Simulation summary

compound & space group & case & method & remark & principal ⁶⁷Zn hyperfine value (smallest in size) [MHz] & principal ⁶⁷Zn hyperfine value (middle in size) [MHz] & principal ⁶⁷Zn hyperfine value (largest in size) [MHz] \\
\hline
wurtzite ZnO & P63mc & N on O's site next to S on O's site, charge +2, spin 1/2, about C1 symmetry, nucleus: Zn with 3 O at 1.91 to 1.95 Å and 1 S at 2.38 Å, 3.3 Å from the atom with the most spin & hybrid DFT (HSE06) & the isotropic part lacks core polarization & -0.37 & -7.30 & -9.07 \\